Computed values

RPBE//rev-vdW-DF2 predicts that the reaction SiHN(CH3)2* → SiN(CH3)2* + H* on Si-terminated TaSi2(10-12) (remark: the top lies below the separated reactants or products) has an Ea from the adsorbed reactant of -0.01 eV.
DFT-r2SCAN predicts that the 99 O atoms in amorphous phase of In-Ga-Zn-O with 2:1:1 cation stoichiometry (pristine, quenched model 3) (remark: such values missed their lab check; a learned potential made the glass) has a mean absolute ¹⁷O NQCC (C_Q) over all O nuclei of 3.57 MHz, a mean abs(C_Q) of ¹⁷O (45 sites, O–metal CN = 3) of 4.63 MHz and a mean abs(C_Q) of ¹⁷O (54 sites, O–metal CN = 4) of 2.68 MHz.
r2SCAN + transition-state theory with a kT/h prefactor predicts that a regular O atom near the interface of amorphous Al2O3 on bixbyite In2O3(001) (3.0 Å into the amorphous Al2O3 from interface 1, total charge +1, reaction: O-H → H on another O, sought towards the channel's middle) (remark: one path at one site in one model; not checked against measurements) has a log10 kf (kf in s⁻¹, ZPE-corrected) at 125 °C of 10.2, a log10 kf (kf in s⁻¹, ZPE-corrected) at 400 °C of 11.5, a log10 of the ZPE-corrected reverse rate constant in s⁻¹ at 125 °C of 7.1 and a log10 of the ZPE-corrected reverse rate constant in s⁻¹ at 400 °C of 9.7.
optB88-vdW//rev-vdW-DF2 gives the reaction star-C4* → CCC* + C* on Al/Co-terminated CoAl(110) (star-C4: three bare carbon atoms around a fourth) (remark: the same calculation in rev-vdW-DF2 missed its lab check; the program warned about an electronic state) an Ea from the adsorbed reactant of 0.58 eV.
transition-state theory on PBEsol with r2SCAN+rVV10's prefactor gives Mn_1 on Ir(111) (remark: the same calculation in r2SCAN+rVV10 missed its lab check on barriers) a surface-diffusion hop rate per path, lowest-barrier direction, 25 °C of 6.2e+08 s⁻¹, a surface-diffusion hop rate per path, lowest-barrier direction, 100 °C of 3.3e+09 s⁻¹, a surface-diffusion hop rate per path, lowest-barrier direction, 250 °C of 2.2e+10 s⁻¹ and a surface-diffusion hop rate per path, lowest-barrier direction, 400 °C of 6.2e+10 s⁻¹.
ωB97M-V/SMD//B3LYP-D4 predicts that the aqueous reaction HCl + [Si(OH)3(OIn(OH)3)]⁻ → Si(OH)4 + [InCl(OH)3]⁻ (undissociated molecules at 1 mol/L in pure water, no explicit solvent) (remark: checked against only a few measurements) has a free-energy change ΔG from reactants to products at 25 °C of -76.3 kJ mol⁻¹ and an Eel(products) − Eel(reactants) of -66.7 kJ mol⁻¹.
HSE06 ΔSCF on r2SCAN geometries gives an O atom (of a hydroxyl; neighbours Zn at 2.04 Å (which has 4 O), In at 2.20 Å (6 O), Zn at 2.25 Å (4 O); H at 0.965 Å; 0.97 Å from the defect) at interstitial H (charge +1; as a hydroxyl; nearest metals Zn at 2.6 Å, In at 2.7 Å, Zn at 2.8 Å, In at 2.9 Å and In at 3.2 Å) in amorphous In-Zn oxide (In:Zn = 5:1) (remark: a learned potential made the glass; without the cell's charged background, about 0.2 eV higher per unit of positive charge) a XPS chemical shift ΔEb of the O 1s level relative to its mean in the defect-free film of 2.26 eV.
HISS gives interstitial H near the interface of amorphous SiO2 on amorphous InGaZnO4 (model 2) (3.1 Å into the amorphous InGaZnO4 from interface 1, bonded to 1 O at charge +1, bonded to 1 Zn at charge -1, Fermi level at the VBM of amorphous InGaZnO4, against H2 molecules) (remark: one site in one model; not checked against measurements) a formation energy, charge state +1 of -3.73 eV.
harmonic transition-state theory on optB88-vdW//rev-vdW-DF2 gives the reaction BC* → B* + C* on Al-terminated γ-TiAl(110) (remark: the same calculation in rev-vdW-DF2 missed its lab check on barriers) a log10(kf/s⁻¹) at 200 °C of 0.4, a log10(kf/s⁻¹) at 300 °C of 2.7, a log10(kf/s⁻¹) at 400 °C of 4.2 and a log10(k_rev/s⁻¹) at 300 °C, per site at unit coverages of 7.2.
DFT-PBEsol gives Pd_Al in cubic RuAl (ruthenium aluminide) in Pm-3m (remark: not checked against measurements) an E_f − E_f,min for Pd sites, Ru-rich limit bounded by zero native defect formation energy of 0.99 eV, an E_f − E_f,min for Pd sites, Al-rich limit bounded by zero native defect formation energy of 3.26 eV and a formation energy above that of the most favorable Pd site, for chemical potentials at the middle of their allowed range of 2.12 eV.
DFT-r2SCAN predicts that a nearest-neighbor Ti_Si–V_C pair in 4H-silicon carbide in P6_3mc (hexagonal C site plus cubic (k) Si site, M(q = 0) = 0 μ_B, M(q = -1) = 1 μ_B) (remark: the spin is unsure; a lower electronic state was found; from an extrapolated curve; such barriers missed their lab check, and real ones can be far lower) has a height of the crossing point above the initial-state minimum in the configuration coordinate diagram, electron capture at q = 0 of 0.23 eV.
DFT-HSE06 predicts that free-standing h-BN monolayer with an Al adatom (remark: not checked against measurements) has a binding energy of the free neutral atom to the sheet (positive if bound) of 0.10 eV.